| compound | symmetry | functional | volume [Å³ per atom] |
|---|---|---|---|
| Li1 Lu1 Tl2 | I4/mmm | DFT-r2SCAN | 23.4 |
| Bi1 Ga1 O3 | R3c | DFT-r2SCAN | 12.1 |